Computed values

[HISS+SOC] Sn₂NiAuBa in P4/nmm (remark: doubtful): density of states within about 0.2 eV of the Fermi level = 0.329 states/eV per atom
[DFT-LDA] RhBaGe₃(1 0 0) surface in I4mm, film thickness 11.3 Å: density of states within about 0.2 eV of the Fermi level = 0.489 states/eV per atom
[WC] InAg₃ in Pmmn: density of states within about 0.2 eV of the Fermi level = 0.312 states/eV per atom
[OFR2] Al₃Ni₅ in Cmmm, Ag_Ni (next to 6 Al and 7 Ni), 1 of 20 replaced (remark: doubtful: it includes the strain energy of another functional's geometry): substitution energy = 1.6 eV